When Y2InCu3O6 [C2/m] is calculated with DFT (PBEsol), the computed band gap Eg is 1.90 eV.

We ran HISS on HfZrAl [Pm] and found that its computed band gap Eg is 0.00 eV.

When CsSr2F5 [I4/mmm] is calculated with HSE06 hybrid DFT, the computed band gap Eg is 7.83 eV.

We ran DFT-LDA on cadmium germanium nitride [R3m] (at the lattice parameters of ZnGeN2) and found that its computed band gap Eg is 0.00 eV.